{"formula": "PaIr₃(100) (Pm-3m) contact to LaCuOS(001) (P4/nmm)", "xc": "r2SCAN+rVV10 with HSE06 band edges", "remark": "this method failed a lab check: a barrier's change between two metals on one substrate", "n-type barrier height [eV]": 1.81, "p-type barrier height [eV]": 1.05}